When the (001) surface of La5Ru2 [C2/c] (ending in half a plane of La over La and La) is calculated with r²SCAN, the specific surface energy is 0.9 J m⁻². When the (001) surface of Ti2Cu3 [I4/mmm] (ending in Cu over Ti) is calculated with r²SCAN, the specific surface energy is 2.0 J m⁻².